Crystal, System, Method, Remark, Closest Ti–O contact around 6-coordinate Ti [Å], Maximum Ti-O distance for Ti with 6 neighbors [Å], Closest Ti–Br contact around 6-coordinate Ti [Å], Maximum Ti-Br distance for Ti with 6 neighbors [Å]
an NbOI2-type monolayer of TiOBr2, "uniform polarization reversal at fixed lattice, at the transition state", r2SCAN+rVV10, not checked against measurements, 1.69, 2.06, 2.57, 2.58